YAuSTe (R-3m) / BEEF-vdW / volume 26.3 Å³/atom